Simulation summary

Nd2O3 (neodymium oxide) (P-3m1, No. 164)
functional: r²SCAN shifted to the HSE06 gap
ordinary refractive index at 589 nm: 2.08
refractive index along the c axis at 589 nm: 2.04
lab value: refractive index = 2.11 (A, at 589.3 nm, in the basal plane), refractive index = 2.1 (A, at 589.3 nm, along c)

Ba4As2Te (I41/amd, No. 141)
functional: r²SCAN+rVV10
hole effective mass in the ab plane: 1.2 m₀
m_h* along c: 2.3 m₀

intermetallic ZrAgAl (Cmcm, No. 63)
functional: DFT (r2SCAN)
ε_2^inter(3 eV): 14
ε_2^inter(5 eV): 9.8

KMnBi (P4/nmm)
functional: r²SCAN+rVV10
average QTAIM atomic volume of K: 23.7 Å^3
average QTAIM atomic volume of Mn: 18.1 Å^3
average QTAIM atomic volume of Bi: 50.0 Å^3

intermetallic VWCr (I4mm, No. 107)
functional: DFT (r2SCAN)
n(V 3d) per atom summed over filled states: 3.9
mean energy of the filled vanadium 3d states measured from the Fermi level: -1.76 eV
n(W 5d) per atom summed over filled states: 5.0
mean energy of the filled tungsten 5d states measured from the Fermi level: -2.56 eV
n(Cr 3d) per atom summed over filled states: 5.2
mean energy of the filled chromium 3d states measured from the Fermi level: -1.78 eV

Na3Pb2USe6 (sodium lead uranium selenide) (C2/m, No. 12)
functional: r²SCAN+rVV10
magnetic moment: 0.0 Bohr magnetons per atom

intermetallic CaYGa3 (Cmcm, No. 63)
functional: DFT (r2SCAN)
ε_2^inter(3 eV): 10
ε_2^inter(5 eV): 8.3

Ni3InTe2 (I4/mmm)
functional: DFT (r2SCAN)
n(Ni 3d) per atom summed over filled states: 8.9
mean energy of the filled nickel 3d states measured from the Fermi level: -2.10 eV
n(In 5s) per atom summed over filled states: 1.5
mean energy of the filled indium 5s states measured from the Fermi level: -5.17 eV
n(In 5p) per atom summed over filled states: 1.8
n(Te 5s) per atom summed over filled states: 1.8